1. Mo3Al2Si4 (C2): r2SCAN meta-GGA compression modulus 200 GPa
2. Rh7Bi4S4 (C2/m): r2SCAN meta-GGA compression modulus 123 GPa
3. MnCo5Ga4 (C2/m): r2SCAN meta-GGA compression modulus 166 GPa
4. Tb2In3Pb3 (Pmmm): r²SCAN+rVV10 compression modulus 62 GPa
5. Ti2Ta4Al7 (R-3m): r2SCAN meta-GGA compression modulus 147 GPa
6. Li2IrAl (F-43m): r2SCAN meta-GGA compression modulus 103 GPa
7. Ca2RhZn3 (R-3m): r2SCAN meta-GGA compression modulus 74 GPa
8. La3Ir2Ga3 (Cmcm): r2SCAN meta-GGA compression modulus 83 GPa
9. ScPt2Al (Fm-3m): r2SCAN meta-GGA compression modulus 169 GPa
10. Li5Fe3Ti2O10 (P1): r²SCAN+U compression modulus 126 GPa
11. SrAgSn3 (I4mm): r²SCAN+rVV10 compression modulus 54 GPa
12. Hg5Br2 (C2/m): r²SCAN+rVV10 compression modulus 21 GPa
13. TiNb2O7 (P1): r2SCAN meta-GGA compression modulus 167 GPa
14. AgCd2InSe4 (I-42m): r²SCAN+rVV10 compression modulus 54 GPa
15. Sc12Cu5In (Immm): r2SCAN meta-GGA compression modulus 75 GPa
16. LaAgSi2 (Cmcm): DFT (PBEsol) compression modulus 100 GPa